{"formula": "CuSn4 intermetallic", "sg": "Ccce", "case": "(110) surface, 11.1 Å thick film", "xc": "DFT (r2SCAN)", "remark": "doubtful: it includes the strain energy of another functional's geometry", "surface energy γ [J/m2]": 0.42}
{"formula": "TiTaO4", "sg": "I41md", "case": "(110) surface, 9.5 Å film", "xc": "PW91", "remark": "doubtful: it includes the strain energy of another functional's geometry", "surface energy γ [J/m2]": 0.87}